Si(001)–Al2O3 interface, Al atom (bonded to 4 O at 1.77 to 1.87 Å and 1 P at 2.64 Å; bonded to the added P; 1.5 Å into the amorphous Al2O3 from the interface) at a Si dangling bond (backed by two Si and one O) with P in place of the Si (charge -2; 0.5 Å into the Si from the interface) in a stack by PBEsol ΔSCF on HSE06 geometries (remark: atoms' shifts narrowly missed their lab check; one small model of the interface; includes a wider rearrangement of the stack; the defect has rebonded away from its first site; the frozen core made Al's shifts 12% off in test molecules) -> ΔE_B(Al 2p) referenced to the average line position inside the a-Al2O3 layer without the defect -1.96 eV, initial-state contribution to the Al 2p core-level shift relative to the mean line position inside defect-free amorphous Al2O3 -1.29 eV, core-hole screening part of the aluminum 2p XPS peak shift from the mean position inside the defect-free amorphous Al2O3 layer -0.67 eV
amorphous Al2O3 layer between (001)-oriented TaN electrodes, Al atom (bonded to 6 O at 1.85 to 2.18 Å; 3.8 Å into the amorphous Al2O3 from the electrode's outer plane) in a stack by PBEsol ΔSCF on r²SCAN geometries (remark: atoms' shifts narrowly missed their lab check; one small model of the interface; the stack has a lower, rebuilt form; the shift's zero is unsure by a few tenths of an eV; the frozen core made Al's shifts 12% off in test molecules) -> Al 2p core-level shift with respect to the mean binding energy in a-Al2O3 3–5.5 Å from the metal -0.16 eV, Al 2p BE shift excluding final-state screening, referenced to the mean line of the amorphous Al2O3 region 3 to 5.5 Å from the metal -0.22 eV, screening contribution to the Al 2p binding energy shift relative to the average at 3–5.5 Å from the metal in amorphous Al2O3 0.06 eV
a-Al2O3 on a-InGa3Zn2O8, Al atom (bonded to 4 O at 1.71 to 1.86 Å; 1.9 Å from the defect's centre; 0.4 Å into the amorphous InGa3Zn2O8 from the interface) at N on O's site with added H (charge +6; 1.6 Å into the amorphous InGa3Zn2O8 from the interface) in a stack by r²SCAN ΔSCF on HSE06 geometries (remark: atoms' shifts narrowly missed their lab check; one small model of the interface; includes a wider rearrangement of the stack; an unsure alignment; a final state kept from drawing electrons into an empty level; the frozen core made Al's shifts 12% off in test molecules) -> Al 2p core-level shift relative to the same atom in the defect-free structure 1.34 eV
α-aluminum oxide, H–La defect pair (H_i–La_Al), charge +1, atom: Al with 6 O at 1.84 to 1.98 Å, 2.3 Å from the defect by PBEsol ΔSCF on r²SCAN geometries (remark: such values missed their lab check, which had only other elements) -> Al 2p core-level shift (CLS) referenced to the ideal bulk crystal 0.55 eV
a-Al2O3 on a-InGaZn4O7, Al atom (bonded to 5 O at 1.75 to 2.01 Å; 3.0 Å from the defect's centre; 3.1 Å into the amorphous Al2O3 from the interface) at an O vacancy with added S (charge +6; 0.9 Å into the amorphous Al2O3 from the interface) in a stack by HSE06 ΔSCF (remark: atoms' shifts narrowly missed their lab check; one small model of the interface; includes a wider rearrangement of the stack; an unsure alignment; atoms move off their sites; the passivant doesn't stay bonded at the defect; the frozen core made Al's shifts 12% off in test molecules) -> Al 2p core-level shift relative to the same atom in the defect-free structure 1.67 eV
Al2O3 film on the Al0.25Ga0.75N(0001) substrate, Al atom (bonded to 3 N at 1.87 to 1.93 Å; 1.9 Å from the defect's centre; 3.5 Å into the Al0.25Ga0.75N from the interface at the Ga face (0001) of Al0.25Ga0.75N) at an N vacancy (charge 0; spin moment 1 μB; 4.0 Å into the Al0.25Ga0.75N from the interface at the Ga face (0001) of Al0.25Ga0.75N) in a stack by PBEsol ΔSCF on HSE06 geometries (remark: atoms' shifts narrowly missed their lab check; one small model of the interface; the glass has partly ordered; the mean of any spin-split line; includes a move of the unpaired electrons, which photoemission may not show; the frozen core made Al's shifts 12% off in test molecules) -> Al 2p core-level shift (CLS) from the mean binding energy inside the Al0.25Ga0.75N in the absence of the defect 0.14 eV
Al2O3 on As-terminated In0.5Ga0.5As(001), Al atom (bonded to 4 O at 1.72 to 1.84 Å; bonded to the added O; 1.0 Å into the amorphous Al2O3 from the interface) at an As dangling bond (backed by one Al, one Ga and one In) with O in place of the As (charge 0; 0.7 Å into the In0.5Ga0.5As from the interface) in a stack by HSE06 ΔSCF (remark: atoms' shifts narrowly missed their lab check; one small model of the interface; the alloy is an ordered stand-in; the frozen core made Al's shifts 12% off in test molecules) -> Al 2p core-level shift relative to the same atom in the defect-free structure -0.21 eV
amorphous HfO2 layer between (001)-oriented Ti3AlC electrodes, Al atom (bonded to 1 H at 1.78 Å, 1 O at 1.97 Å and 4 Ti at 2.74 to 2.88 Å; bonded to the added H; in the electrode's outer plane) at interstitial H (0.9 Å outside the electrode's outer plane) in a stack by LAK ΔSCF on r²SCAN geometries (remark: atoms' shifts narrowly missed their lab check; one small model of the interface; the stack's own moments are left out; the frozen core made Al's shifts 12% off in test molecules) -> Al 2p core-level shift relative to the same atom in the defect-free structure 0.17 eV
pseudomorphic Al0.25Ga0.75N on GaN(0001), Al atom (bonded to 3 N at 1.85 to 1.86 Å; 2.0 Å from the defect's centre; 6.1 Å into the Al0.25Ga0.75N from the interface at the N face (000-1) of GaN) at an N vacancy (charge +1; 6.1 Å into the Al0.25Ga0.75N from the interface at the Ga face (0001) of GaN) in a stack by r²SCAN ΔSCF on HSE06 geometries (remark: atoms' shifts narrowly missed their lab check; one small model of the interface; the alloy is an ordered stand-in; the frozen core made Al's shifts 12% off in test molecules) -> Al 2p core-level shift (CLS) from the mean binding energy inside the Al0.25Ga0.75N in the absence of the defect 0.72 eV